DFT results

In experiments on GaN (wurtzite, P63mc), the zone-centre LO phonon is 735 cm⁻¹ (298 K, A1, Raman). At the r²SCAN level, GaN (space group P42/mnm) shows a frequency of the strongest IR mode of 493 cm^-1, an intensity of the strongest IR band of 935 km/mol, a total infrared intensity of 1785 km/mol and a highest polar longitudinal optical phonon frequency of 783 cm^-1.

According to r²SCAN, LuBiO₃ (space group R3c) has a frequency of the strongest IR mode of 238 cm^-1, an intensity of the strongest IR band of 2161 km/mol, a total infrared intensity of 4746 km/mol and a highest polar longitudinal optical phonon frequency of 572 cm^-1.

According to r2SCAN and HSE06, MnCr₂Se₄ (space group Fd3̄m) has a frequency of the strongest IR mode of 258 cm^-1, an intensity of the strongest IR band of 864 km/mol, a total infrared intensity of 1073 km/mol and a highest polar longitudinal optical phonon frequency of 288 cm^-1.

At the r²SCAN level, La₃AgSnS₇ (space group P6₃) shows a frequency of the strongest IR mode of 201 cm^-1, an intensity of the strongest IR band of 1324 km/mol, a total infrared intensity of 5142 km/mol and a highest polar longitudinal optical phonon frequency of 400 cm^-1.